DFT results

- Pd5 Sb1 Se2 (space group I4/mmm, no. 139): r²SCAN+rVV10 mean Bader basin volume (Pd) 16.6 Å³, mean Bader basin volume (Sb) 16.9 Å³, mean Bader basin volume (Se) 23.5 Å³
- Ho2O3 (space group P-3m1): r²SCAN mean electron mass 0.82 electron masses
- CaBi2NpO8 (calcium bismuth neptunium oxide) (space group Cmmm, no. 65): r²SCAN calculated band gap with spin-orbit coupling 0.00 eV
- intermetallic WGa12Al6 (space group R-3, no. 148): r²SCAN width of hyperbolic range 0.00 eV, mean interband ε2 from 800 to 2500 nm 73